Simulation summary

| Compound | Space group | System | Method | Result | expt. |
|---|---|---|---|---|---|
| BaGa2SiS6 | P1 | - | HSE06 | cell volume per atom 23.4 Å³ per atom | - |
| sodium yttrium fluoride NaYF4 | No. 141 | - | r²SCAN | mass per unit volume 3.99 g/cm3; cohesive energy (E_coh) 5.44 eV/atom | NaYF4 (β, fluorite structure, Fm-3m): density = 3.87 g/cm³ (298 K) |
| barium tin bromide Ba9Sn5Br16 | No. 166 | - | r²SCAN | magnetic moment per atom 0.00 μ_B/atom | - |
| barium yttrium indium oxide Ba6Y17InO32 | No. 6 | - | r2SCAN+rVV10 | mass per unit volume 5.79 g/cm3; ΔE vs. competing phases 45 meV atom⁻¹; cohesive energy (E_coh) 6.83 eV/atom | - |
| PrNdTe2 | P4/mmm | - | r2SCAN+rVV10 | enthalpy of formation -1.69 eV/atom | - |
| tantalum selenide Ta3Se2 | No. 139 | - | GGA-PBEsol | bulk modulus K 68 GPa | - |
| lithium chromium oxide LiCrO2 | No. 227 | temperature: 300, grain: 20 | r2SCAN+U | relative weight of four-phonon processes in the scattering of heat-conducting phonons at 300 K (r2SCAN+U Boltzmann transport) 9.7 %; Λ_50 (r2SCAN+U phonon BTE, 300 K) 57.1 nm | - |
| Hf3O | R-3c | (21-31) surface | r²SCAN | surface energy 2.18 J m⁻² | - |
| In2GeSiSe2 | R3m | - | HSE06+D3 | enthalpy of formation -0.37 eV/atom | - |
| strontium zinc rhenium oxide Sr2ZnReO6 | No. 87 | - | r²SCAN | calculated energy gap 0.00 eV | - |
| Ca3MgGeN4 | Pnna | (111) surface | r²SCAN | surface energy 1.22 J m⁻² | - |
| copper magnesium oxide Cu2MgO4 | No. 88 | - | r2SCAN+U | bulk modulus K 145 GPa | - |
| RuSi7 | R-3 | - | r²SCAN | magnetic moment per atom 0.00 μ_B/atom | - |
| Na3Li2Cu3Ti4O12 | C2/m | - | r2SCAN+U | cell volume per atom 11.0 Å³ per atom | - |
| GeInS | No. 166 | - | TASK | calculated difference between the minimum direct gap and the fundamental gap with the TASK functional 0.00 eV | - |
| C2NZr3 | No. 164 | - | GGA-PBEsol | electron-phonon resistivity at 300 K along the direction of highest conductivity 10.24 μΩ·cm; ρ_max/ρ_min over crystal directions 1.55; electron-phonon resistivity at 77 K in the Ziman approximation 0.65 μΩ·cm; phonon-limited (1/ρ)(dρ/dT) at T = 300 K 0.500 % per K; electron momentum relaxation time at 300 K (Drude model) 15.8 fs; ħω_p (PBEsol) 5.17 eV | - |
| CsO2 | Immm | - | HSE06+D3 | calculated energy gap 2.04 eV | - |
| LaSbTe3(1 0 1) slab | No. 62 | - | r2SCAN+rVV10 | surface energy 0.44 J m⁻² | - |
| Po2Te | No. 164 | - | optB86b-vdW | cell volume per atom 35.3 Å³ per atom | - |
| rubidium potassium zirconium telluride RbKZrTe3 | No. 12 | - | r2SCAN+rVV10 | magnetic moment per atom 0.00 μ_B/atom | - |
| lithium aluminum sulfide LiAlS2 | No. 122 | - | r²SCAN | modulus of elasticity in shear 25 GPa; modulus of elasticity in tension 63 GPa | - |
| nickel zinc arsenide Ni15Zn4As | No. 123 | - | r²SCAN | photon-energy span of the hyperbolic band 0.00 eV; CIELAB chroma C*_ab 6; CIELAB lightness 86; a* value -2; colour coordinate b* 6; minimum principal-axis plasma energy ħω_p,min 2.88 eV | - |
| barium mercury tantalum oxide Ba2HgTaO6 | No. 225 | (1 1 0) surface plane | r2SCAN+rVV10 | vacuum work function 6.00 eV | - |
| P2Pb2Se6 | No. 148 | - | r²SCAN | modulus of elasticity in shear 6 GPa; modulus of elasticity in tension 16 GPa | - |